Calculated properties

MnCe2O2Te2 in C2/m, monoclinic by r2SCAN meta-GGA -> magnetic moment 0.0 μB/atom
V in Pm-3n by r2SCAN meta-GGA -> magnetic moment 0.0 μB/atom